gaseous PdO(OH), name: hydroxooxopalladium
functional: ωB97M-V without VV10//ωB97X-D3(BJ)
remark: not checked against measurements
static electronic polarizability (αxx + αyy + αzz)/3: 7.01 Å3